Computed values

r2SCAN on r2SCAN+rVV10 geometries predicts that the reaction P-O + NH3 → P-NH2 + H-O of one molecule with one P-O bond in B- and P-doped silica glass with B:P:Si = 3:2:14 (simulated as Si28B6P4O75) (at one 1.56 Å bond selected for a low transition-state energy, attacked P coordinated by 4 O, leaving O by 1 B and 1 P, P–O–B angle 110°) (remark: not checked against measurements; the glass is a bond-switching model; other bonds change too; includes a lasting rearrangement of the glass) has a pre-reactive complex energy relative to the separated reactants (free molecule and empty glass) of -0.03 eV.

r2SCAN+rVV10 gives the reaction Si-CH3 + CH3OH → Si-OCH3 + CH4 of one molecule with one Si-CH3 bond in a-SiCN:H (39 at.% H, Si36N22C28H54) (one bond chosen for a low TS, 1.86 Å long, coordination 2 N + 2 C at the attacked Si and 3 H + 1 Si at the leaving C, angles to the bond at that C 110°, 111°, 112°) (remark: not checked against measurements; the glass is a bond-switching model) a pre-reactive complex energy relative to the separated reactants (free molecule and empty glass) of -0.49 eV.

rev-vdW-DF2 on r2SCAN+rVV10 geometries predicts that the reaction Si-Si + NH3 → Si-NH2 + H-Si of one molecule with one Si-Si bond in a-SiC:H with 42 at.% H (modeled as Si40C44H60) (at one 2.39 Å bond picked for a low product, with the attacked Si bonded to 1 H, 2 C and 1 Si, and the leaving Si to 2 C and 2 Si at angles of 95°, 115° and 130° to the bond) (remark: not checked against measurements; the glass is a bond-switching model; other bonds change too) has a pre-reactive complex energy relative to the separated reactants (free molecule and empty glass) of -0.02 eV.

r2SCAN on r2SCAN+rVV10 geometries gives the reaction Si-O + H2 → Si-H + H-O of one molecule with one Si-O bond in fluorosilicate glass (SiOF) with 7% F (modelled as Si36F8O68) (at one 1.63 Å bond picked for a low product, with the attacked Si bonded to 4 O, and the leaving O to 2 Si at an angle of 123° to the bond) (remark: not checked against measurements; the glass is a bond-switching model) a pre-reactive complex energy relative to the separated reactants (free molecule and empty glass) of 0.07 eV.

r2SCAN+rVV10 gives the reaction Si-OH + HF → Si-F + H2O of one molecule with one Si-OH bond in amorphous SiO2 (OH/Si = 1/6, modeled as Si36O75H6) (one typical bond, r(Si–O) = 1.61 Å, CN(attacked Si) = 4 O, CN(leaving O) = 1 H + 1 Si, θ at O = 127° relative to the bond) (remark: not checked against measurements; the glass is a bond-switching model) a pre-reactive complex energy relative to the separated reactants (free molecule and empty glass) of -0.55 eV.

PBE0-D3(BJ) on r2SCAN+rVV10 geometries gives the reaction Si-O + NH3 → Si-NH2 + H-O of one molecule with one Si-O bond in OSG (SiCOH) with a Si-CH2-Si to Si-O-Si ratio of 1:3 (Si32C16O48H32 cell) (at a typical Si–O–Si linkage of 131°, breaking bond 1.64 Å, target Si bonded to 2 O and 2 C, leaving O to 2 Si) (remark: not checked against measurements; the glass is a bond-switching model) a pre-reactive complex energy relative to the separated reactants (free molecule and empty glass) of -0.26 eV.

r2SCAN+rVV10 predicts that the reaction C=C + H2O → C(OH)-CH of one molecule with one C=C bond in hydrogenated amorphous carbon (a-C:H, 36 at.% H, C96H54 cell) (at one 1.34 Å bond picked for a low transition state, with the attacked C bonded to 3 C, and the double bond's other C to 1 H and 2 C at angles of 116° and 128° to the bond) (remark: not checked against measurements; the glass is a bond-switching model) has a pre-reactive complex energy relative to the separated reactants (free molecule and empty glass) of -0.41 eV.

r2SCAN on r2SCAN+rVV10 geometries predicts that the reaction Si-O + H2 → Si-H + H-O of one molecule with one Si-O bond in SiO2 glass (at a typical Si–O–Si linkage of 128°, breaking bond 1.63 Å, target Si bonded to 4 O, leaving O to 2 Si) (remark: not checked against measurements; a learned potential made the glass) has a pre-reactive complex energy relative to the separated reactants (free molecule and empty glass) of -0.05 eV.

r2SCAN on r2SCAN+rVV10 geometries gives the reaction Zr-O + H2 → Zr-H + H-O of one molecule with one Zr-O bond in ZrO2 glass (one typical bond, r = 2.12 Å, θ(Zr–O–Zr) = 107°/108° to it, nearest neighbors of attacked Zr: 7 O, of leaving O: 3 Zr) (remark: not checked against measurements; a learned potential made the glass; the search is unsure in glasses with a metal) a pre-reactive complex energy relative to the separated reactants (free molecule and empty glass) of 1.36 eV.

r2SCAN+rVV10 predicts that the reaction Si-H + NH3 → Si-NH2 + H2 of one molecule with one Si-H bond in amorphous hydrogenated silicon nitride (SiN:H) with 20 atomic percent hydrogen (simulation cell Si44N62H26) (local geometry of one 1.48 Å bond selected for an energetically low transition state: target Si 1.48 Å from its H and 1.78, 1.81 and 1.82 Å from its three N, outgoing H linked to 1 Si) (remark: not checked against measurements; the glass is a bond-switching model) has a pre-reactive complex energy relative to the separated reactants (free molecule and empty glass) of -0.66 eV.

r2SCAN on r2SCAN+rVV10 geometries gives the reaction Si-O + HF → Si-F + H-O of one molecule with one Si-O bond in porous OSG (SiCOH) network of composition Si27C18O45H54 with three Si atoms for every two methyl groups (attack at the Si of one SiO3C1 unit, 1.62 Å bond picked for low saddle-point energy, leaving O shared by 2 Si with a bridging angle of 136°) (remark: not checked against measurements; the glass is a bond-switching model) a pre-reactive complex energy relative to the separated reactants (free molecule and empty glass) of -0.38 eV.

r2SCAN+rVV10 gives the reaction Si-O + HCl → Si-Cl + H-O of one molecule with one Si-O bond in PSG with a cation fraction P/(P + Si) of 1/9 (model Si32P4O74) (one scissile bond of 1.63 Å selected for a low-lying transition state, with 4 O around the target Si and 2 Si around the leaving O, whose other bond is at 137° to it) (remark: not checked against measurements; the glass is a bond-switching model) a pre-reactive complex energy relative to the separated reactants (free molecule and empty glass) of -0.43 eV.

r2SCAN+rVV10 predicts that the reaction Si-CH3 + NH3 → Si-NH2 + CH4 of one molecule with one Si-CH3 bond in Si30C10O55H30 supercell representing OSG (SiCOH) with 1 terminal methyl per 3 Si (scissile bond of 1.83 Å chosen to give a low-energy product, attacked Si center bearing 3 O and 1 C, departing C bearing 3 H and 1 Si, angled 109°, 112° and 113° from that bond) (remark: not checked against measurements; the glass is a bond-switching model) has a pre-reactive complex energy relative to the separated reactants (free molecule and empty glass) of -0.03 eV.

r2SCAN on r2SCAN+rVV10 geometries predicts that the reaction Si-C + NH3 → Si-NH2 + H-C of one molecule with one Si-C bond in a-SiCN:H (21 at.% H, Si46N32C26H28) (scission of one typical 1.91 Å bond, first shell of attacked Si: 2 N + 2 C, of departing C: 4 Si, Si–C–Si angles involving this bond 98°, 118° and 137°) (remark: not checked against measurements; the glass is a bond-switching model; this glass's gap and easiest reactions may be those of defects) has a pre-reactive complex energy relative to the separated reactants (free molecule and empty glass) of -0.26 eV.

r2SCAN+rVV10 gives the reaction Si-N + H2O → Si-OH + H-N of one molecule with one Si-N bond in hydrogenated silicon-rich silicon nitride (SRN, a-SiN:H, H atomic fraction 13%) represented by Si52N56H16 (one typical bond, r = 1.71 Å, θ(Si–N–Si) = 105°/117° to it, nearest neighbors of attacked Si: 4 N, of leaving N: 3 Si) (remark: not checked against measurements; the glass is a bond-switching model) a pre-reactive complex energy relative to the separated reactants (free molecule and empty glass) of -0.51 eV.

rev-vdW-DF2 on r2SCAN+rVV10 geometries predicts that the reaction Si-O + HF → Si-F + H-O of one molecule with one Si-O bond in H-free amorphous silicon oxycarbide with 9 at.% C (Si42C10O64 model) (at a typical Si–O–Si linkage of 131°, breaking bond 1.6 Å, target Si bonded to 3 O and 1 C, leaving O to 2 Si) (remark: not checked against measurements; the glass is a bond-switching model) has a pre-reactive complex energy relative to the separated reactants (free molecule and empty glass) of -0.37 eV.